insertion WOF<sub>4</sub>(g) + SiF<sub>2</sub>(g) → WO(SiF<sub>3</sub>)F<sub>3</sub>(g) by ωB97M-V//ωB97X-D3(BJ) (remark: this method missed its lab check on transition metals' reaction enthalpies) -> enthalpy change of the reaction at 298 K -131.9 kJ/mol, Gibbs free energy of reaction at 100 °C and 1 bar -73.7 kJ/mol, Gibbs free energy of reaction at 200 °C and 1 bar -57.5 kJ/mol, Gibbs free energy of reaction at 300 °C and 1 bar -41.3 kJ/mol, Gibbs free energy of reaction at 400 °C and 1 bar -25.2 kJ/mol
a-Ga<sub>2</sub>O<sub>3</sub>, O vacancy holding one H (charge 0; as H on metal; the missing O was bonded to 3 Ga; nearest metals Ga at 1.9 Å, Ga at 2.1 Å, Ga at 2.1 Å, Ga at 3.1 Å and Ga at 3.6 Å) by HSE06 hybrid DFT (remark: not checked against measurements; a learned potential made the glass) -> ΔE vs. the mean of the q+1 and q−1 charge states (state q never stable if ΔE > 0) 1.09 eV
hydroxylated hexagonal La<sub>2</sub>O<sub>3</sub>(0001) (10.0 OH nm⁻²), reaction O-La(C5H5)2* + H2O → O-La(C5H5)(OH)* + CpH (co-reactant's ligand exchange; following O-H* + LaCp3 → O-La(C5H5)2* + CpH; the grafted La is bonded to one O and two OH of the surface), cell cross-section 1.20 nm² parallel to the surface by transition-state theory on rev-vdW-DF2//r2SCAN+rVV10 (remark: r2SCAN+rVV10 missed its lab check on barriers; the barrier may be largely the molecule's release from another site; the products lie above the transition state; the reference surface relaxed to a lower form; the surface rearranged as it relaxed) -> log k (base 10, s⁻¹) referenced to the adsorbed state, T = 400 °C 8.2
α-cristobalite SiO2(101) with 4.9 single silanols per nm², etch step (*NH)SiF3 + HF(g) → *NH2 + SiF4(g) (HF breaking the last Si-N back bond), 1.63 nm² cell by rev-vdW-DF2//r2SCAN+rVV10 (remark: not checked against measurements; the reference surface relaxed to a lower form) -> adsorption energy E<sub>ads</sub> before reaction (negative = exothermic) -0.57 eV, E(separated products) − E(separated reactants) -0.38 eV, overall reaction energy at the best site identified (reactants and products both separated) -0.54 eV, energy change on forming the adsorbed products from the separated reactants -0.61 eV, desorption energy E<sub>des</sub> of the volatile product 0.23 eV
BN (F-43m), interstitial Mg, neutral, 1e20 defects/cm³, 300 K, relaxation-time approximation by r2SCAN + T-matrix and Boltzmann transport (remark: this method missed its lab check) -> phonon frequency at 50% thermal conductivity accumulation 4.5 THz, phonon MFP Λ at κ<sub>cum</sub>/κ<sub>L</sub> = 50% 610 nm
reaction Si3H8* → SiH3SiH2SiH2* + H* on Si-terminated CoSi2(111) precovered with 2.7 Me-amd per nm², 1.49 nm² cell, Me-amd: N,N'-dimethylacetamidinate by harmonic transition-state theory on RPBE//rev-vdW-DF2 (remark: the layer rearranges into a lower form than its reference; the layer has a lower arrangement that the search missed) -> log10 k<sub>b</sub> (s⁻¹ per site, unit coverages) at 300 °C -4.6
amorphous In-Ga-Zn oxide (In:Ga:Zn = 3:2:1), In atom (bonded to 5 O and 1 H; to 6 O without the defect; 1.92 Å from the defect) at an O vacancy holding two H (charge 0; as two H on metals; the missing O was bonded to 2 In and 2 Ga; nearest metals Ga at 1.6 Å, Ga at 1.9 Å, In at 2.9 Å, In at 3.4 Å and In at 3.5 Å) by r2SCAN meta-GGA (remark: such values missed their lab check, which had only other elements; a learned potential made the glass; includes a lasting rearrangement of the glass) -> C_Q(¹¹⁵In) -282 MHz, electric field gradient asymmetry parameter 0.74
hexagonal NTa (P-6m2), suspended (0001)-oriented film, 1.3 nm in thickness,, 9 atomic layers, Ta-terminated on both sides, ordered N adlayer of 6.7 atoms/nm² on the top surface, T = 300 K, transport along [11-20] by r2SCAN meta-GGA (remark: not checked against measurements; a slightly lower magnetic state may exist) -> ballistic Landauer conductance per width 7.41 G₀/nm, area-specific ballistic conductance G<sub>bal</sub>/A 0.442 ×10¹⁵ S/m², ballistic conductance per unit area relative to bulk 12.4, conductivity normalised by its bulk value at the same constant τ 10.8
rutile O<sub>2</sub>Ti (P4<sub>2</sub>/mnm), Ga<sub>Ti</sub>-H<sub>i</sub> associate, charge 0, atom: O with 1 H at 0.98 Å, 1 Ga at 2.03 Å and 2 Ti at 2.13 to 2.14 Å, 1.0 Å from the defect by r2SCAN ΔSCF (remark: such values missed their lab check) -> ΔBE(O 1s) vs. defect-free bulk 1.77 eV, initial-state term of ΔE<sub>B</sub>(O 1s) (defective minus perfect crystal) 0.77 eV, final-state term of the O 1s CLS (referenced to the defect-free bulk) 1.00 eV
cubic NZr (Fm-3m), Ti randomly substituted for Zr, concentration 6% on the zirconium sublattice, 2.9 per 100 sites overall, frozen ions, orientationally averaged by PBEsol + Kubo-Greenwood -> residual electrical resistivity 1.2 uOhm cm, ratio of residual resistivity ρ<sub>0</sub> to defect content 0.42 μΩ cm per % of sites
Si(110):H (1 H per top Si) + 3.2 HCl/nm², recoil ejection of SiHCl2 from the surface, SiHCl<sub>2</sub> with 1 Si-Si bond to the surface given a translational kick straight out along the normal, its Si starting 1.43 Å under the highest atom, in a 1.25 nm² cell at 0 K by RPBE on r2SCAN geometries (remark: the same calculation in r2SCAN missed its lab check on differences between elements' cohesive energies) -> ΔE for removal of neutral SiHCl<sub>2</sub> to infinity (all atoms frozen) 2.28 eV
tetragonal SiTa<sub>2</sub> (I4/mcm), suspended (110)-oriented film, 0.29 nm in thickness,, 3 atomic layers thick, terminated on each side by Ta 0.75 Å above the next Si plane before relaxation, current in the [001] direction at 300 K by PBEsol on rescaled r2SCAN geometries (remark: not checked against measurements; the relaxation wasn't fully converged; functionals differ widely on its moments) -> width-normalized ballistic conductance at ΔE<sub>F</sub> = -0.2 eV 4.42 G₀/nm, width-normalized ballistic conductance at ΔE<sub>F</sub> = -0.1 eV 4.37 G₀/nm, width-normalized ballistic conductance at ΔE<sub>F</sub> = +0.1 eV 3.94 G₀/nm, width-normalized ballistic conductance at ΔE<sub>F</sub> = +0.2 eV 3.32 G₀/nm